Simulation summary

According to HSE, the point defect Ce_Lu in Lu2O3 (lutetia) (#206) (site 8a at 0 0 0) has a zero phonon line (hole capture at charge 0) of 2.99 eV, a relaxation energy (hole capture at charge 0) of 1.17 eV, a mean phonon energy (hole capture at charge 0) of 66 meV, a lower bound on the Huang Rhys factor (hole capture at charge 0) of 17.7, a classical barrier to nonradiative capture (hole capture at charge 0) of 0.71 eV and an emission peak if radiative (hole capture at charge 0) of 1.82 eV. At the r2SCAN with HSE06 band edges level, the point defect V_Ti in Pb2ZrTiO6 (PZT 50/50) (#99) (in the growth that favours it most) (remark: further charges may be stable) shows a formation energy with Fermi level at valence band top (charge -2) of 7.12 eV and a formation energy with Fermi level at valence band top (charge -4) of 8.42 eV.